* monoclinic Sc4AsSe2S (space group P2/m, monoclinic): DFT-r2SCAN C11 163 GPa, C12 49.7 GPa, C13 62.3 GPa, C22 161 GPa, C23 62.7 GPa, C33 147 GPa
* SrFeIrO5 (space group P-1): r²SCAN+U C45 17.2 GPa, C46 11.3 GPa, C56 13.5 GPa
* monoclinic BaVS3 (space group Cc, monoclinic): DFT-r2SCAN C11 58.0 GPa, C12 28.7 GPa, C13 15.7 GPa, C22 55.7 GPa, C23 20.7 GPa, C33 97.3 GPa
* monoclinic BaMg2Si2O7 (space group C2/c, monoclinic): DFT-r2SCAN C11 98.1 GPa, C12 27.4 GPa, C13 58.3 GPa, C22 124 GPa, C23 56.8 GPa, C33 140 GPa
* monoclinic CuSO4 (space group P21/m, monoclinic): r²SCAN+rVV10 C46 1.6 GPa
* monoclinic Ag2PF6 (space group C2/c, monoclinic): DFT-r2SCAN C44 0.6 GPa, C55 9.0 GPa, C66 8.1 GPa, C15 20.0 GPa, C25 7.0 GPa, C35 -1.7 GPa
* monoclinic ZnSiO3 pyroxene: DFT-r2SCAN C11 126 GPa, C12 44.7 GPa, C13 63.5 GPa, C22 122 GPa, C23 92.4 GPa, C33 298 GPa
* orthorhombic Ca2Ni9Ga (space group Cmmm, orthorhombic): DFT-r2SCAN C44 59.2 GPa, C55 79.1 GPa, C66 58.8 GPa
* MgFeGe2O6 (space group C2/c): r²SCAN+U C11 226 GPa, C12 86.7 GPa, C13 84.1 GPa, C22 205 GPa, C23 95.9 GPa, C33 256 GPa
* orthorhombic Ti2NbV2B6 (space group Cmmm, orthorhombic): DFT-r2SCAN C44 221 GPa, C55 278 GPa, C66 215 GPa
* monoclinic Mg3Zr2TaN6 (space group C2/m, monoclinic): DFT-r2SCAN C44 129 GPa, C55 169 GPa, C66 164 GPa, C15 -2.5 GPa, C25 15.7 GPa, C35 40.0 GPa
* monoclinic Cu2Au4Zn3 (space group C2/m, monoclinic): DFT-r2SCAN C44 34.8 GPa, C55 34.7 GPa, C66 49.3 GPa, C15 5.6 GPa, C25 -8.6 GPa, C35 -2.6 GPa
* orthorhombic V4WAl (space group Cmmm, orthorhombic): DFT-r2SCAN C11 312 GPa, C12 123 GPa, C13 112 GPa, C22 268 GPa, C23 118 GPa, C33 310 GPa
* hexagonal Nb5Si4 (space group P63/mcm, hexagonal): DFT-r2SCAN C11 329 GPa, C12 143 GPa, C13 117 GPa, C33 343 GPa, C44 109 GPa
* tetragonal La2TiPt4Ge3 (space group P-4m2, tetragonal): DFT-r2SCAN C11 202 GPa, C12 72.1 GPa, C13 125 GPa, C33 164 GPa, C44 44.4 GPa, C66 22.6 GPa
* orthorhombic C10H14N4O4S (space group Fdd2, orthorhombic): r²SCAN+rVV10 C44 9.1 GPa, C55 9.2 GPa, C66 7.5 GPa
* orthorhombic Sc6MgAl5 (space group Cmmm, orthorhombic): DFT-r2SCAN C11 177 GPa, C12 -10.3 GPa, C13 65.8 GPa, C22 174 GPa, C23 64.7 GPa, C33 102 GPa
* monoclinic Y6ScIn2 (space group C2/m, monoclinic): DFT-r2SCAN C44 35.2 GPa, C55 27.2 GPa, C66 39.1 GPa, C15 -10.4 GPa, C25 5.0 GPa, C35 7.6 GPa
* CrMnCoGe (space group F-43m): DFT-r2SCAN C11 175 GPa, C12 96.9 GPa, C44 116 GPa
* triclinic AgZn2WO6 (space group P1, triclinic): DFT-r2SCAN C44 36.1 GPa, C55 62.6 GPa, C66 48.8 GPa, C14 -9.6 GPa, C15 -56.7 GPa, C16 -12.3 GPa
* rhombohedral GaCr(BO3)2 (space group R-3, rhombohedral): r²SCAN+U C15 -16.1 GPa
* hexagonal SmPdAs (space group P63mc, hexagonal): DFT-r2SCAN C11 198 GPa, C12 111 GPa, C13 66.6 GPa, C33 120 GPa, C44 41.4 GPa
* monoclinic BeSiAsP (space group Cc, monoclinic): DFT-r2SCAN C46 -1.0 GPa
* Ca2Ga (space group Pnma): DFT-r2SCAN C44 21.7 GPa, C55 12.4 GPa, C66 24.7 GPa